{"compound": "melt-quenched amorphous Si₀.₆₂Mg₀.₃₈O₀.₅₇N₀.₇", "method": "r²SCAN", "remark": "a learned potential made the glass", "static relative permittivity": 9.55}
{"compound": "melt-quenched amorphous HfO₂-TiO₂-SiO₂ (27 mol% TiO₂ and 22 mol% SiO₂, balance HfO₂)", "method": "r2SCAN with HSE06's shift", "remark": "a learned potential made the glass", "calculated Tauc gap [eV]": 4.40, "refractive index at a wavelength of 633 nm": 2.026}
{"compound": "melt-quenched amorphous SiO₁.₀₆N₀.₆₂", "method": "r2SCAN+rVV10", "remark": "a learned potential made the glass", "gravimetric density [g/cm3]": 2.624, "Young modulus [GPa]": 131, "average coordination number of the cations": 3.99, "mean nearest-neighbour bond distance [Å]": 1.677, "formation energy [eV atom⁻¹]": -2.12}
{"compound": "amorphous Ge47Sb19Se34", "method": "r2SCAN+rVV10", "remark": "a learned potential made the glass", "gravimetric density [g/cm3]": 5.142, "Young modulus [GPa]": 37.6, "average atomic coordination": 3.18, "mean nearest-neighbour bond distance [Å]": 2.548, "formation energy [eV atom⁻¹]": -0.0213}
{"compound": "melt-quenched amorphous HfO₂-Ga₂O₃-Nb₂O₅ (molar ratio 85.1:8.6:6.3)", "method": "r2SCAN+rVV10", "remark": "a learned potential made the glass", "gravimetric density [g/cm3]": 8.336, "Young modulus [GPa]": 141, "average coordination number of the cations": 6.15, "mean nearest-neighbour bond distance [Å]": 2.074, "formation energy [eV atom⁻¹]": -3.40}
{"compound": "melt-quenched amorphous Zr₀.₄₇Al₀.₃₂Hf₀.₂₁O₁.₄₁N₀.₂₉", "method": "r2SCAN+rVV10", "remark": "a learned potential made the glass", "gravimetric density [g/cm3]": 5.921, "Young modulus [GPa]": 146, "average coordination number of the cations": 5.71, "mean nearest-neighbour bond distance [Å]": 2.059, "formation energy [eV atom⁻¹]": -3.16}
{"compound": "melt-quenched amorphous Al₀.₈Si₀.₁₃B₀.₀₇O₀.₆₃N₀.₆₃", "method": "r2SCAN with HSE06's shift", "remark": "a learned potential made the glass", "calculated Tauc gap [eV]": 4.66, "refractive index at a wavelength of 633 nm": 1.880}
{"compound": "melt-quenched amorphous In₂O₃-SiO₂-ZnO (molar ratio 26.6:36.7:36.7)", "method": "r2SCAN+rVV10", "remark": "a learned potential made the glass", "gravimetric density [g/cm3]": 5.121, "Young modulus [GPa]": 91.5, "average coordination number of the cations": 4.71, "mean nearest-neighbour bond distance [Å]": 1.980, "formation energy [eV atom⁻¹]": -2.14}
{"compound": "amorphous Sn42In27Ge25Ga6 oxide", "method": "r2SCAN with HSE06's shift", "remark": "a learned potential made the glass", "calculated Tauc gap [eV]": 2.52, "refractive index at a wavelength of 633 nm": 2.017}
{"compound": "melt-quenched amorphous Si₀.₇Ca₀.₂₄Al₀.₀₆O₀.₄₁N₀.₈₈", "method": "r²SCAN", "remark": "a learned potential made the glass", "static relative permittivity": 9.16}
{"compound": "melt-quenched amorphous N₁₇Si₈₃ (ρ = 2.321 g/cm³)", "method": "r2SCAN+rVV10", "remark": "a learned potential made the glass", "Young modulus [GPa]": 122, "mean nearest-neighbour bond distance [Å]": 2.218, "formation energy [eV atom⁻¹]": -0.0416, "pressure [GPa]": -2.7}
{"compound": "melt-quenched amorphous Si₀.₅₉N₀.₂₅H₀.₁₆ (ρ = 2.250 g/cm³)", "method": "r2SCAN+rVV10", "remark": "a learned potential made the glass", "Young modulus [GPa]": 114, "average atomic coordination": 3.68, "mean nearest-neighbour bond distance [Å]": 2.064, "formation energy [eV atom⁻¹]": -0.302, "pressure [GPa]": -1.7}
{"compound": "melt-quenched amorphous Hf₀.₇₃Al₀.₂₇O₀.₉₃N₀.₆₂", "method": "r2SCAN with HSE06's shift", "remark": "a learned potential made the glass", "calculated Tauc gap [eV]": 3.64, "refractive index at a wavelength of 633 nm": 2.283}
{"compound": "melt-quenched amorphous Si₀.₆₄H₀.₃₆ (ρ = 1.860 g/cm³)", "method": "r2SCAN+rVV10", "remark": "a learned potential made the glass", "Young modulus [GPa]": 58.2, "average atomic coordination": 3.98, "mean nearest-neighbour bond distance [Å]": 2.349, "formation energy [eV atom⁻¹]": 0.184, "pressure [GPa]": 0.59}
{"compound": "melt-quenched amorphous In₂O₃-MgO (molar ratio 75.4:24.6)", "method": "r2SCAN+rVV10", "remark": "a learned potential made the glass", "gravimetric density [g/cm3]": 6.575, "Young modulus [GPa]": 115, "average coordination number of the cations": 5.57, "mean nearest-neighbour bond distance [Å]": 2.147, "formation energy [eV atom⁻¹]": -1.91}
{"compound": "melt-quenched amorphous ZrO₂-Ga₂O₃-TeO₂ (molar ratio 73.7:5.3:21.1)", "method": "r²SCAN", "remark": "a learned potential made the glass", "static relative permittivity": 20.8}
{"compound": "amorphous In79Zn11Al10 oxide", "method": "r2SCAN with HSE06's shift", "remark": "a learned potential made the glass", "refractive index at a wavelength of 633 nm": 2.108}
{"compound": "melt-quenched amorphous SiO₂-Na₂O-B₂O₃ (molar ratio 66.7:17.3:16)", "method": "r2SCAN+rVV10", "remark": "a learned potential made the glass", "mean nearest-neighbour bond distance [Å]": 1.841, "formation energy [eV atom⁻¹]": -2.73}
{"compound": "melt-quenched amorphous SiO₂-Al₂O₃ (molar ratio 94.7:5.3)", "method": "r2SCAN with HSE06's shift", "remark": "a learned potential made the glass", "calculated Tauc gap [eV]": 7.37, "refractive index at a wavelength of 633 nm": 1.478}
{"compound": "amorphous Hf56Al30Y14 oxynitride with 22% N", "method": "r²SCAN", "remark": "a learned potential made the glass", "static relative permittivity": 16.5}
{"compound": "melt-quenched amorphous Al₂O₃-SiO₂-Nb₂O₅ (molar ratio 39.7:41.3:19)", "method": "r2SCAN+rVV10", "remark": "a learned potential made the glass", "gravimetric density [g/cm3]": 3.238, "Young modulus [GPa]": 93.6, "average coordination number of the cations": 4.51, "mean nearest-neighbour bond distance [Å]": 1.788, "formation energy [eV atom⁻¹]": -3.02}
{"compound": "amorphous Zr55Si36Ta9 oxide", "method": "r2SCAN with HSE06's shift", "remark": "a learned potential made the glass", "calculated Tauc gap [eV]": 5.31, "refractive index at a wavelength of 633 nm": 1.899}
{"compound": "melt-quenched amorphous Se₄₆Ge₄₀S₁₄", "method": "r²SCAN", "remark": "a learned potential made the glass", "static relative permittivity": 11.6}
{"compound": "melt-quenched amorphous ZnO-SnO₂-In₂O₃ (24.9 mol% SnO₂ and 8.1 mol% In₂O₃, balance ZnO)", "method": "r²SCAN", "remark": "a learned potential made the glass", "static relative permittivity": 14.0}
{"compound": "melt-quenched amorphous Si₀.₅₁Al₀.₄₉O₁.₂₁N₀.₃₆", "method": "r2SCAN with HSE06's shift", "remark": "a learned potential made the glass", "calculated Tauc gap [eV]": 5.60, "refractive index at a wavelength of 633 nm": 1.704}
{"compound": "melt-quenched amorphous Al₂O₃-Nb₂O₅ (molar ratio 65:35)", "method": "r2SCAN+rVV10", "remark": "a learned potential made the glass", "gravimetric density [g/cm3]": 3.942, "Young modulus [GPa]": 124, "average coordination number of the cations": 5.09, "mean nearest-neighbour bond distance [Å]": 1.884, "formation energy [eV atom⁻¹]": -3.06}
{"compound": "melt-quenched amorphous Al₂O₃-SiO₂ (molar ratio 37.9:62.1)", "method": "r2SCAN with HSE06's shift", "remark": "a learned potential made the glass", "calculated Tauc gap [eV]": 6.20, "refractive index at a wavelength of 633 nm": 1.585}
{"compound": "melt-quenched amorphous Y₂O₃-Lu₂O₃-SiO₂ (molar ratio 60.9:20.9:18.2)", "method": "r2SCAN with HSE06's shift", "remark": "a learned potential made the glass", "calculated Tauc gap [eV]": 5.40, "refractive index at a wavelength of 633 nm": 1.957}
{"compound": "melt-quenched amorphous ZnO-GeO₂-Al₂O₃-WO₃ (molar ratio 73:14.8:5.8:6.3)", "method": "r2SCAN with HSE06's shift", "remark": "a learned potential made the glass", "refractive index at a wavelength of 633 nm": 1.927}
{"compound": "amorphous In73Si14W13 oxide", "method": "r2SCAN+rVV10", "remark": "a learned potential made the glass", "gravimetric density [g/cm3]": 6.383, "Young modulus [GPa]": 97.0, "average coordination number of the cations": 5.41, "mean nearest-neighbour bond distance [Å]": 2.066, "formation energy [eV atom⁻¹]": -2.05}
{"compound": "melt-quenched amorphous Ta₂O₅-La₂O₃-Al₂O₃ (molar ratio 57:32:11)", "method": "r2SCAN+rVV10", "remark": "a learned potential made the glass", "gravimetric density [g/cm3]": 6.981, "Young modulus [GPa]": 86.1, "average coordination number of the cations": 6.12, "mean nearest-neighbour bond distance [Å]": 2.171, "formation energy [eV atom⁻¹]": -3.31}
{"compound": "melt-quenched amorphous Nb₂O₅-GeO₂-Al₂O₃-TeO₂ (molar ratio 14.7:15.3:2.9:67.1)", "method": "r2SCAN+rVV10", "remark": "a learned potential made the glass", "gravimetric density [g/cm3]": 4.996, "Young modulus [GPa]": 54.9, "average coordination number of the cations": 4.49, "mean nearest-neighbour bond distance [Å]": 1.926, "formation energy [eV atom⁻¹]": -1.75}